Simulation summary

The (110) surface of FeP4 (C2221) (8.9 Å film) was studied in PBEsol+U (remark: doubtful: it includes the strain energy of another functional's geometry), where its γ_surf equals 1.40 J m-2.
A B-for-O substitution (B_O) (next to 1 Al and 2 W) in WAlO4 (Cmmm) (doped with 25% boron) was studied in DFT (r2SCAN), where its a equals 6.356 Å, its length of lattice vector b equals 7.374 Å, its c-axis lattice parameter equals 2.821 Å, its ⟨d_NN⟩ (dopant site, 3-fold coordination) equals 2.276 Å and its relative change in volume per atom equals 11.34 %.
Within hybrid DFT (HSE06), the (110) surface plane of MgPtIn (I4mm) (film 14.7 angstroms in thickness) is found to have an electron work function of 4.23 eV.
A thin film exposing the (110) face of ScPtAgZn (ca. 9 Å thick, outermost silver exchanged for cadmium) was studied in DFT (LDA), where its electron work function equals 3.88 eV.
Within r2SCAN+D3(BJ), a Ta-for-vanadium substitution (Ta_V) in 2H-VS2 (1 of 8 replaced) is found to have a D(E) averaged from about 0.4 eV below to about 0.4 eV above E_F of 0.227 states/eV per atom, a spin polarization P close to the Fermi level of -46.80 %, a total spin moment m_s of the cell of 7.757 μB and a largest on-site spin moment of 1.143 μB.
Within DFT-PBEsol, Ag2ZnIn2S5 (Cm) is found to have a G_VRH of 19.00 GPa, a Young's modulus E in the Hill approximation of 51.95 GPa, a ν_VRH of 0.367, a speed of sound (longitudinal, polycrystalline) of 4.307 km s⁻¹, a transverse wave speed c_T in a polycrystalline solid of 1.973 km s⁻¹ and a Debye temperature from elastic constants of 233.3 K.
Within DFT-PBEsol, In4GaAs2N3 (C2/m) is found to have a D(E) averaged from about 0.4 eV below to about 0.4 eV above E_F of 0.228 states/eV per atom.
The (101) surface of Ti3Ru2Pt (P4/mmm) (11.7 Å film) was studied in r2SCAN+rVV10+SOC, where its calculated E_gap equals 0.00 eV.
The neutral Hf self-interstitial (Hf_i) in Hf2TaS5Te (P3m1) (36 atoms per supercell) was studied in rVV10, where its D(E) averaged from about 0.4 eV below to about 0.4 eV above E_F equals 0.332 states/eV per atom.
A neutral Fe-on-Co antisite (Fe_Co) (next to 12 Co) in FeCo7 (Fm-3m) (32-atom simulation cell, Fe-rich chemical potentials) was studied in TM (remark: doubtful: it includes the strain energy of another functional's geometry), where its defect formation energy equals 0.00 eV.
RhPt2Bi4 (C2/m) was studied in DFT-PBEsol, where its volume equals 23.7 Å3/atom.
Within r2SCAN+SOC, a Nb-for-Ti substitution (Nb_Ti) in TiIrZn2 (F-43m) (1 of 8 replaced) is found to have an energy of substitution of 0.56 eV.
A Sc-for-Hf substitution (Sc_Hf) in HfPt2Ni (P4/mmm) (1 of 8 replaced) was studied in DFT-PBEsol, where its energy of substitution equals -0.34 eV.
Within DFT (r2SCAN), a neutral Mg vacancy (site 3 of 3) in CaMg5Se6 (C2/m) (36-atom cell) is found to have a mean outward displacement of first-shell atoms from the defect site of 0.083 Å and a greatest distance moved by any host atom of 0.118 Å.
Within DFT-PBEsol, a neutral Li-site vacancy (V_Li) (site 2 of 3) in Li2US3 (C2/m) (36 atoms per supercell) is found to have a mean outward displacement of first-shell atoms from the defect site of 0.080 Å and a greatest distance moved by any host atom of 0.090 Å.
PbSnS2 (P3m1) was studied in rev-vdW-DF2, where its D(E) averaged from about 0.4 eV below to about 0.4 eV above E_F equals 0.044 states/eV per atom.
Within PET-OMAD-S (machine-learned potential), Sn3Si2C (Cm) is found to have a volume of 21.1 Å3/atom.
Within r2SCAN+D3(BJ), TiSnTaS6 (Cm) is found to have an a of 13.16 Å, a length of lattice vector b of 3.479 Å and a c-axis lattice parameter of 8.465 Å.
Within DFT-PBEsol, MgPb4Se5 (C2/m) is found to have a directional harmonic mean hole mass ⟨1/m_h*⟩⁻¹ of 0.158 m_0.
InGa3PSb3 (P1) was studied in DFT (r2SCAN), where its formation energy per atom equals -0.23 eV per atom.
Within DFT (r2SCAN), CoPt2Al (P4/mmm) (remark: doubtful: the run may have ended in a false, metastable or unconverged electronic or spin state) is found to have a D(E) averaged from about 0.4 eV below to about 0.4 eV above E_F of 0.474 states/eV per atom and a spin polarization P close to the Fermi level of -56.97 %.
The neutral Rb self-interstitial (Rb_i) in RbMg4Sb3 (R-3m) (supercell size: 32 atoms, reference: pure elements) was studied in N12, where its defect formation energy equals 1.43 eV.
Within DFT (r2SCAN), a thin film exposing the (100) face of Pt4In (thickness ≈ 9 Å, indexed as {310} in the underlying cubic cell) is found to have an electron work function of 5.01 eV.
Within DFT (LDA), a neutral Cu-site vacancy (V_Cu) in ScCu2Al3 (P6/mmm) (supercell size: 36 atoms, reference: pure elements) (remark: doubtful: it includes the strain energy of another functional's geometry) is found to have a defect formation energy of 0.91 eV.